DFT results

Formula; Space group; Functional; Remark; Result
ordered Hf₀.₅Zr₀.₅N; P6̄m2, no. 187; vdW-DF-C09; doubtful; average vF 4.839 10⁵ m/s
TaNbAsP; Imm2, no. 44; PBE; doubtful; average vF 3.220 10⁵ m/s
CeCuBi; F4̄3m, no. 216; PBE; -; "average vF 0.929 10⁵ m/s; maximum local spin moment 0.685 Bohr magnetons"
FeMn; Pm3̄m, no. 221; MS2; -; "average vF 2.506 10⁵ m/s; DOS spin polarization near EF -43.66 %; maximum local spin moment 3.122 Bohr magnetons"
indium phosphide; P4/nmm, no. 129; LDA; -; average vF 3.888 10⁵ m/s
zirconium nitride; P6₃/mmc, no. 194; LDA; doubtful; average vF 4.864 10⁵ m/s
MgEu; Pm3̄m, no. 221; PW91; -; "average vF 2.590 10⁵ m/s; maximum local spin moment 6.813 Bohr magnetons"
TiS2; P-3m1; LDA; -; average vF 3.549 10⁵ m/s
body-centered cubic gold; -; PBE+D3(BJ); -; average vF 14.13 10⁵ m/s
awaruite (Ni₃Fe); -; r2SCAN; doubtful; average vF 3.791 10⁵ m/s
rock-salt lanthanum antimonide; Fm3̄m, no. 225; PBEsol; -; average vF 5.032 10⁵ m/s
gallium selenide; P6₃/mmc, no. 194; PBEsol; doubtful; average vF 6.800 10⁵ m/s
hexagonal close-packed rhenium; -; PW91; doubtful; average vF 5.015 10⁵ m/s